{"compound": "NiOs", "space_group": "P4/mmm", "system": "(101) surface, no spin", "method": "r²SCAN", "work function φ [eV]": 5.28}
{"compound": "ScPt5Ge(113) slab", "space_group": "P4/mmm", "method": "r²SCAN", "work function φ [eV]": 5.05}
{"compound": "LaMg5Zn2(010) slab", "space_group": "Immm", "method": "r²SCAN", "work function φ [eV]": 3.33}
{"compound": "Sc2PdAl8", "space_group": "P4/mmm", "system": "(112) surface", "method": "r²SCAN", "work function φ [eV]": 4.30}